Simulation summary

1. monoclinic ZrO2, (Mg_Zr + Ti_Zr) complex, lowest-energy configuration for each charge state: DD-r²SCAN (remark: not checked against measurements) lowest eigenvalue of the elastic dipole tensor in charge state 0 (positive for lattice expansion) -15.3 eV, middle principal value of the elastic dipole tensor Pij at q = 0 (positive = expands the crystal) -7.5 eV, maximum eigenvalue of the elastic dipole tensor Pij for q = 0 (positive = expansive) -0.5 eV
2. HfZrO4 (Pc), La on Hf's site next to a vacancy of O, an ordered alloy, in its lowest form at each charge: r2SCAN (remark: not checked against measurements) lowest principal elastic dipole moment at charge +1 and EF = Ev (positive sign: defect expands the lattice) 8.1 eV, P2 (principal elastic dipole components ordered P1 ≤ P2 ≤ P3, positive = expansive), q = +1, EF = E_VBM 13.0 eV, most positive principal value of the elastic dipole tensor for charge state +1, Fermi level pinned at the VBM (positive for an expansive defect) 14.2 eV
3. HfO2 (Pca21), La on Hf's site next to Ta on Hf's site, in its lowest form at each charge: DD-r²SCAN (remark: not checked against measurements) lowest eigenvalue of the elastic dipole tensor in charge state 0 (positive for lattice expansion) 12.1 eV, middle principal value of the elastic dipole tensor Pij at q = 0 (positive = expands the crystal) 14.2 eV, maximum eigenvalue of the elastic dipole tensor Pij for q = 0 (positive = expansive) 21.6 eV
4. 4H-SiC (P63mc, #186), (B_C + Si_C) complex, lowest-energy configuration for each charge state: HSE06 (remark: not checked against measurements) lowest eigenvalue of the elastic dipole tensor in charge state 0 (positive for lattice expansion) 17.1 eV, middle principal value of the elastic dipole tensor Pij at q = 0 (positive = expands the crystal) 32.5 eV, maximum eigenvalue of the elastic dipole tensor Pij for q = 0 (positive = expansive) 33.3 eV
5. MgO, (Al_Mg + B_Mg) complex, lowest-energy configuration for each charge state: HSE06 (remark: not checked against measurements) lowest principal elastic dipole moment at charge +2 and EF = Ev (positive sign: defect expands the lattice) -3.7 eV, P2 (principal elastic dipole components ordered P1 ≤ P2 ≤ P3, positive = expansive), q = +2, EF = E_VBM -1.1 eV, most positive principal value of the elastic dipole tensor for charge state +2, Fermi level pinned at the VBM (positive for an expansive defect) 4.7 eV
6. theta-Al2O3, (F_O + Mg_Al) complex, lowest-energy configuration for each charge state: DD-r²SCAN (remark: the supercell may bias an open shell's anisotropy; not checked against measurements) lowest principal elastic dipole moment at charge +1 and EF = Ev (positive sign: defect expands the lattice) 5.2 eV, P2 (principal elastic dipole components ordered P1 ≤ P2 ≤ P3, positive = expansive), q = +1, EF = E_VBM 11.2 eV, most positive principal value of the elastic dipole tensor for charge state +1, Fermi level pinned at the VBM (positive for an expansive defect) 11.7 eV
7. GaN, (Li_Ga + Sn_Ga) complex, lowest-energy configuration for each charge state: HSE06 (remark: the spin is unsure; not checked against measurements) lowest principal elastic dipole moment at charge +1 and EF = Ev (positive sign: defect expands the lattice) 9.5 eV, P2 (principal elastic dipole components ordered P1 ≤ P2 ≤ P3, positive = expansive), q = +1, EF = E_VBM 12.2 eV, most positive principal value of the elastic dipole tensor for charge state +1, Fermi level pinned at the VBM (positive for an expansive defect) 13.6 eV
8. beta-Ga2O3 (C2/m, #12), (Fe_Ga + Zn_Ga) complex, lowest-energy configuration for each charge state: HSE06 (remark: the supercell may bias an open shell's anisotropy; not checked against measurements) lowest principal elastic dipole moment at charge -1 and EF = Ev (positive sign: defect expands the lattice) 5.0 eV, P2 (principal elastic dipole components ordered P1 ≤ P2 ≤ P3, positive = expansive), q = -1, EF = E_VBM 5.5 eV, most positive principal value of the elastic dipole tensor for charge state -1, Fermi level pinned at the VBM (positive for an expansive defect) 5.9 eV